Computed values

r2SCAN+rVV10 gives lizardite (Mg3Si2O9H4) (P31m, No. 157) an enthalpy of formation of -2.46 eV/atom. In the lab, Mg3Si2O9H4 (chrysotile) shows a formation enthalpy of -4361.7 kJ/mol (298.15 K). r2SCAN+U predicts that GdTiO3 (Pnma) has a computed band gap Eg of 1.10 eV. r2SCAN+rVV10 gives tetragonal tantalum sulfide Ta3S2 (I4/mmm, No. 139) a magnetic moment of 0.00 μB/atom. DFT-r2SCAN predicts that Mg3Ru2 (P4132) has an enthalpy of formation of -0.14 eV/atom. r2SCAN+DMFT at 600 K with a fixed double counting gives Ti5Sb (Cmmm) a share of the density of states projected onto magnetic ions at the poorer gap edge in dynamical mean-field theory (0 if there is no gap or a wide band sets it) of 0.00 %. r2SCAN+rVV10 gives trigonal Mo2Te3Se (P3m1, No. 156) a volume of 24.3 Å3/atom. DFT-r2SCAN gives the (110) surface of ZrNbCu (P4/nmm) a surface formation energy of 1.83 J m⁻². r2SCAN+rVV10 gives monoclinic barium selenide Ba2Se3 (C2/m, No. 12) an enthalpy of formation of -1.87 eV/atom. PBEsol+DMFT at 600 K with a fixed double counting, paramagnetic gives trigonal Fe-Co-Ga compound Fe4CoGa (P3m1, No. 156) (double counting: fixed, bands: pbesol, kelvin: 600) a DMFT gap in the paramagnetic phase of 0.0 eV, a largest persistent on-site moment along one axis in the paramagnetic DMFT solution of 2.20 μ_B and a largest instantaneous local magnetic moment along one axis from DMFT of 2.55 μ_B. DFT-r2SCAN gives monoclinic V-W-Mo compound V6W3Mo (P2_1/m, No. 11) (no spin) a density of 11.16 g/cc, a cohesive energy (E_coh) of 5.83 eV/atom and a DOS at EF of 1.097 per eV per atom. DFT-HSE06 gives monoclinic tin iridium telluride SnIrTe (P2_1/c, No. 14) a computed band gap Eg of 0.93 eV. DFT-r2SCAN predicts that tetragonal Hf-Ni-Al compound HfNi2Al5 (I4/mmm, No. 139) has a density of 6.26 g/cc, an energy above the convex hull of competing phases of 13 meV/atom, a cohesive energy (E_coh) of 4.78 eV/atom and a DOS at EF of 0.28 per eV per atom. DFT-r2SCAN predicts that orthorhombic Zr-Fe-Al compound ZrFeAl (Amm2, No. 38) has a volume of 16.2 Å3/atom. DFT-r2SCAN predicts that cubic Zr-Re-In compound Zr2ReIn (Fm-3m, No. 225) has an enthalpy of formation of -0.25 eV/atom. diffusion Monte Carlo on cohesion (with LDA's fixed nodes, against r2SCAN+rVV10) predicts that triclinic TeSe (P1, No. 1) has a ΔE_coh (DMC − DFT) of -0.13 eV/atom. DFT-HSE06 predicts that tetragonal barium silver indium oxide Ba2AgInO4 (P4/mmm, No. 123) has a computed band gap Eg of 2.48 eV. DFT-r2SCAN predicts that monoclinic Al9Si2O19B (Cm, No. 8) has an incompressibility of 173 GPa. AFQMC on cohesion (against r2SCAN) predicts that cubic barium strontium oxide Ba3SrO4 (Pm-3m, No. 221) has a cohesive energy correction ΔE_coh from AFQMC of -0.07 eV/atom. DFT-HSE06 predicts that Sr3P14 (P21/c) has a computed minimum direct band gap of 2.58 eV. DFT-r2SCAN gives Al3BC (P63/mmc) an incompressibility of 153 GPa. DFT-PBEsol gives alpha′-CoFe (along: 1 0 0) a peak tensile stress σ_max of the ideal crystal of 10.1 GPa and a strain at ultimate tensile strength (UTS) of 12 %. r2SCAN+rVV10 predicts that orthorhombic zirconium tin telluride ZrSnTe4 (Cmc2_1, No. 36) has a magnetic moment of 0.00 μB/atom. r2SCAN, harmonic predicts that cubic Au-Zr-Al compound Au2ZrAl (Fm-3m, No. 225) has a lowest Γ-point optical phonon frequency (r2SCAN, negative if imaginary) of 82 cm⁻¹, a r2SCAN maximum zone-center phonon frequency without the nonanalytic correction of 196 cm⁻¹, a lowest r2SCAN phonon frequency at zone-boundary points q = G/2 (negative if imaginary) of -17 cm⁻¹, a frequency of the leading phonon instability in r²SCAN (negative, 0 if no mode is unstable) of -17 cm⁻¹ and a highest lattice vibrational frequency from the r2SCAN meta-GGA of 235 cm⁻¹. DFT-r2SCAN gives rhombohedral scandium platinum boride Sc2Pt6B (R-3m, No. 166) an enthalpy of formation of -1.02 eV/atom. DFT-HSE06 gives tetragonal potassium silver selenide KAgSe (P4/nmm, No. 129) a computed minimum direct band gap of 1.43 eV. DFT-r2SCAN gives a (103)-oriented tetragonal La-Ag compound La5Ag3 surface (P4/mmm, No. 123) a surface formation energy of 0.85 J m⁻². DFT-HSE06 predicts that orthorhombic Mg2TeO5 (Cmcm, No. 63) has a computed band gap Eg of 4.17 eV. DFT-r2SCAN predicts that the (11-23) surface of ErMg3Ni8 (R3m) (no spin) has a surface formation energy of 1.93 J m⁻². AMSET (on r2SCAN's bands) gives tetragonal gold indium selenide AuInSe2 (I-42m, No. 121) an electron mobility μn in the solar cell of 40.2 cm²/(V s) and a hole mobility μp in the solar cell of 5.6 cm²/(V s). DFT-r2SCAN gives yttrium ruthenate pyrochlore an enthalpy of formation of -2.46 eV/atom. DFT-PBEsol gives half-Heusler BiNiY a density of 9.08 g/cc and an energy above the convex hull of competing phases of -71 meV/atom. r2SCAN+U predicts that monoclinic hafnium vanadium oxide HfV3O9 (Cc, No. 9) has an enthalpy of formation of -2.69 eV/atom.